Simulation summary

crystal & symmetry & case & method & remark & result \\
\hline
La$_2$O$_7$Si$_2$ & P2$_1$/c & n-type carriers & HSE06 with spin–orbit coupling & - & absolute Seebeck coefficient S(T = 300 K) at doping level N = 1e+21 cm⁻³ -40 μV/K \\
Sr2CoIr & R3m & - & r²SCAN with spin–orbit coupling & - & magnetocrystalline anisotropy energy per unit volume 3.21 MJ/m³; magneto-crystalline anisotropy energy E$_{MCA}$ 2.4 meV per magnetic atom \\
Au2B2Se3S & C2 & 197Au Mössbauer spectrum & r2SCAN & - & Au Mössbauer ΔE$_Q$ 2.36 mm/s; main component V$_{zz}$ of the EFG tensor at Au 21.4 ×10²¹ V/m²; EFG asymmetry parameter η at the Au site 0.49 \\
AuF$_6$Zr & P-1 & 197Au Mössbauer spectroscopy & r²SCAN+rVV10 & - & Au Mössbauer ΔE$_Q$ -2.78 mm/s; main component V$_{zz}$ of the EFG tensor at Au -26.2 ×10²¹ V/m²; EFG asymmetry parameter η at the Au site 0.07 \\
IrO$_6$PtSr$_2$ & C2/m & - & r2SCAN & - & main component V$_{zz}$ of the EFG tensor at Ir -21.1 ×10²¹ V/m²; EFG asymmetry parameter η at the Ir site 0.03 \\
AgAuO$_2$ & C2/m & 197Au Mössbauer spectroscopy & r²SCAN+rVV10 & - & Au Mössbauer ΔE$_Q$ -1.02 mm/s; main component V$_{zz}$ of the EFG tensor at Au -9.49 ×10²¹ V/m²; EFG asymmetry parameter η at the Au site 0.25 \\
N$_2$Sr$_2$Zn & I4/mmm & Mn at the Zn position (Mn$_{Zn}$), under the most favorable growth conditions for the defect & r²SCAN with HSE06 band edges & - & defect formation energy E^f for a mid-gap Fermi level 0.93 eV \\
LaY0.5Lu0.5O3–Pb0.5Ba0.5HfO3 heterointerface, strained to LaY0.5Lu0.5O3 (001) & - & - & a dielectric-dependent hybrid with spin–orbit coupling & the hole barrier from the first layer into the second missed its lab check & valence band offset ΔE$_v$ (positive if lower in Pb0.5Ba0.5HfO3) -0.214 eV \\
Ge$_4$IrLa$_2$Pt$_3$ & P-4m2 & - & r2SCAN & - & main component V$_{zz}$ of the EFG tensor at Ir -13.0 ×10²¹ V/m²; EFG asymmetry parameter η at the Ir site 0.00 \\
Hf$_2$Au/InAlAs$_2$ (001) & - & - & r²SCAN with HSE06 band edges & this method failed its lab check & n-type Schottky barrier 0.41 eV; p-type Schottky barrier 0.95 eV \\
NiCo3As3S5 & R3 & - & r²SCAN with spin–orbit coupling & - & Ni orbital magnetic moment (spin quantization axis along a) 0.020 μ_B; Co orbital magnetic moment (spin quantization axis along a) 0.020 μ_B \\
cubic RuS$_2$ (100)/tetragonal BiOBr (001) stack & - & - & r²SCAN+rVV10 with HSE06 band edges & this method missed its lab check & conduction band offset ΔE$_c$ (positive if lower in BiOBr) 1.02 eV \\
Ti6CrFe5 & Immm & - & r²SCAN with spin–orbit coupling & - & Cr orbital moment for magnetization along the c axis -0.013 μ_B; Cr orbital moment for magnetization along the b axis -0.013 μ_B \\
EuGe$_2$O$_7$Th & C2 & - & r2SCAN & - & europium 4f occupation number per atom 6.9 \\
N$_2$O$_6$Pd & P2$_1$/c & Gd at the Pd position (Gd$_{Pd}$), chemical potentials set by the host's decomposition products & r²SCAN+rVV10 with HSE06 band edges & - & formation energy (charge +1, Fermi level at VBM) 0.76 eV; formation energy (charge 0, Fermi level at VBM) 2.67 eV; formation energy (charge -1, Fermi level at VBM) 5.15 eV \\
C4H4N4O2 & Pccn & - & r²SCAN+rVV10 shifted to the HSE06 gap & - & V$_d$ 9.8 \\